lanthanum niobium silicide LaNbSi2 [Pmn21, #31], at the lattice parameters of ScNbSi2; DFT (PBE); calculated electronic band gap: 0.00 eV
Sb2Ge3O9, two-dimensional (2D) nanosheet, uniaxial strain of +1.5% in the sheet plane, transverse to the shortest primitive vector, no Poisson relaxation; DFT-LDA; calculated electronic band gap: 4.07 eV